DFT results

Task: estimate the r²SCAN result for HfO2 in space group Pca2₁ (No. 29) ((101) film, biaxial strain ε = +2%, uniform switching, spacer layer becoming polar and polar layer becoming spacer) (remark: not checked against measurements).
Answer: spontaneous polarization (half the charge switched along c) 46.5 μC/cm²

Q: What does LDA give for wurtzite Ga0.75Sc0.25N with B on 2.08% of the cation sites (stress-free, one quasi-random Ga35Sc12BN48 cell, uniform polarization reversal through the layered hexagonal structure)?
A: The spontaneous polarization (half the charge switched along c) is 123.6 μC/cm².

Task: estimate the r2SCAN+rVV10 result for w-ZnO (biaxially strained (-2%) (0001) film, coherent polarization reversal through the layered hexagonal phase).
Answer: spontaneous polarization (half the charge switched along c) 94.5 μC/cm², mean travel of the anions relative to the cations 1.391 Å and effective charge of an anion over its travel -1.95 e

Q: What does PBEsol give for polar orthorhombic (Pca21) ZrO2 ((111) film at +2% biaxial strain, uniform polarization reversal with the polar and spacer layers swapping roles) (remark: not checked against measurements)?
A: The spontaneous polarization (half the charge switched along c) is 48.6 μC/cm².